DFT results

Task: estimate the DFT-HSE06 result for V3NiO8 (C2) (remark: doubtful).
Answer: largest single-site spin moment (m_max) 1.734 Bohr magnetons

Task: estimate the rev-vdW-DF2 result for an ultrathin sheet of VPt2S3Se3 (Cm, #8) (1L) (remark: doubtful: the smearing may have much effect on the result).
Answer: largest single-site spin moment (m_max) 1.073 Bohr magnetons

Q: What does DFT-HSE06 give for CrAsTe (Pca21, #29)?
A: The largest single-site spin moment (m_max) is 3.241 Bohr magnetons.

Task: estimate the DFT-r2SCAN result for the monoclinic wolframite-type cupric tungstate (010) surface (P2/c, #13) (thickness t = 5.5 Å) (remark: not the ground state).
Answer: largest single-site spin moment (m_max) 0.685 Bohr magnetons

Task: estimate the DFT-HSE06 result for lithium hexachloroiridate(IV) (Li2IrCl6) (R-3, #148).
Answer: largest single-site spin moment (m_max) 0.669 Bohr magnetons

Q: What does DFT-HSE06 give for cupric molybdate-III (remark: not the ground state)?
A: The largest single-site spin moment (m_max) is 0.767 Bohr magnetons.

Task: estimate the TASK result for the Cs2MnBr6 (111) surface (Fm-3m, #225) (thickness t = 12.2 Å).
Answer: largest single-site spin moment (m_max) 3.621 Bohr magnetons

Q: What does DFT-r2SCAN give for the DyAgTe2 (100) surface (P-421m, #113) (thickness t = 3.5 Å)?
A: The largest single-site spin moment (m_max) is 4.653 Bohr magnetons.

Task: estimate the GAM result for a (110) slab of TiMnRhGe (around 13 Å in thickness) (remark: doubtful).
Answer: largest single-site spin moment (m_max) 3.348 Bohr magnetons

Task: estimate the DFT-r2SCAN result for the LaMoO4 (010) surface (C2/c, #15) (thickness t = 5.7 Å).
Answer: largest single-site spin moment (m_max) 0.485 Bohr magnetons

Q: What does DFT-PBEsol give for U3O8 (Cmmm)?
A: The largest single-site spin moment (m_max) is 0.598 Bohr magnetons.

Task: estimate the DFT-r2SCAN result for the Cs4RuO4 (001) surface (I4/m, #87) (thickness t = 5.9 Å) (remark: not the ground state).
Answer: largest single-site spin moment (m_max) 1.165 Bohr magnetons

Q: What does DFT-r2SCAN give for a neutral vacancy on the vanadium sublattice (v_V) (site 1 of 2) in CaHfV2O8 (I-4m2, #119) (supercell of 36 atoms) (remark: doubtful: two programs disagree under PBEsol)?
A: The largest single-site spin moment (m_max) is 0.796 Bohr magnetons.

Q: What does DFT-r2SCAN give for MgFeAlO4 (Imma, #74)?
A: The largest single-site spin moment (m_max) is 4.059 Bohr magnetons.

Q: What does DFT-PBEsol give for a C-on-O substitution (CO) (site 1 of 2) in trirutile zinc tantalate (1-in-24 replacement) (remark: doubtful: two programs disagree under PBEsol)?
A: The largest single-site spin moment (m_max) is 0.938 Bohr magnetons.

Q: What does DFT-HSE06 give for the (101) surface of Sr3Co2O4Cl2 (I4/mmm) (7.6 Å film) (remark: doubtful: the run may have ended in a false, metastable or unconverged electronic or spin state)?
A: The largest single-site spin moment (m_max) is 2.554 Bohr magnetons.

Task: estimate the DFT-HSE06 result for the IrIn2O6 (001) surface (P42/mnm, #136) (thickness t = 9.8 Å).
Answer: largest single-site spin moment (m_max) 1.374 Bohr magnetons

Q: What does LDA+U give for a sheet of PuBr3 (Cmcm) (1 layer)?
A: The largest single-site spin moment (m_max) is 4.781 Bohr magnetons.

Task: estimate the DFT-PBEsol result for Sr2CuF8 (C2/m, #12).
Answer: largest single-site spin moment (m_max) 0.498 Bohr magnetons and median of the optical transition energies 1.783 eV

Task: estimate the DFT-PBEsol result for the FeSb2O6 (100) surface (P42/mnm, #136) (thickness t = 9.4 Å) (remark: doubtful: the result may have an error that comes from the set-up or the analysis).
Answer: largest single-site spin moment (m_max) 3.531 Bohr magnetons

Task: estimate the DFT-PBEsol result for the (110) surface of TaRuFeAl (F-43m) (8.5 Å film).
Answer: largest single-site spin moment (m_max) 0.983 Bohr magnetons

Task: estimate the DFT (LDA) result for the double perovskite Ca2FeReO6 (010) surface (thickness t = 11.1 Å) (remark: doubtful).
Answer: largest single-site spin moment (m_max) 3.385 Bohr magnetons

Q: What does B1WC give for a Se-on-As substitution (SeAs) in tristrontium diarsenide (Sr3As2) (C2/m, #12) (1-in-14 replacement)?
A: The largest single-site spin moment (m_max) is 0.007 Bohr magnetons.

Q: What does DFT-r2SCAN give for Ba3SrFe2O9 (P-3m1, #164) (remark: not the ground state)?
A: The largest single-site spin moment (m_max) is 2.429 Bohr magnetons.

Q: What does DFT-PBEsol give for the Ag2PdCoF6 (110) surface (P-1, #2) (thickness t = 12.8 Å)?
A: The largest single-site spin moment (m_max) is 2.812 Bohr magnetons.

Q: What does DFT-r2SCAN give for a Mn-on-Ru substitution (MnRu) in FeSi-type RuGe (1-in-16 replacement)?
A: The largest single-site spin moment (m_max) is 3.787 Bohr magnetons.

Q: What does DFT-HSE06 give for BaCo2O3 (P2/m, #10)?
A: The largest single-site spin moment (m_max) is 0.936 Bohr magnetons.

Task: estimate the HISS result for the wolframite-type ferrous molybdate (001) surface (P2/c, #13) (thickness t = 4.9 Å).
Answer: largest single-site spin moment (m_max) 3.428 Bohr magnetons

Task: estimate the HISS result for the La2FePdO6 (11-20) surface (R-3, #148) (thickness t = 5.6 Å) (remark: not the ground state).
Answer: largest single-site spin moment (m_max) 3.314 Bohr magnetons

Task: estimate the PBEsol+U result for Cs3MnF7 (P4/mbm, #127).
Answer: largest single-site spin moment (m_max) 2.868 Bohr magnetons

Q: What does r2SCAN+D3(BJ) give for sodium trifluorocuprate (NaCuF3) (Pnma, #62)?
A: The largest single-site spin moment (m_max) is 0.783 Bohr magnetons.

Q: What does HSE12 give for a Cl-on-O substitution (ClO) (2-fold site) in Rb3NaW2O8 (P-3m1, #164) (1-in-24 replacement) (remark: doubtful: differences from other cells or methods may come from unequal k-meshes, smearings or other settings)?
A: The largest single-site spin moment (m_max) is 0.294 Bohr magnetons.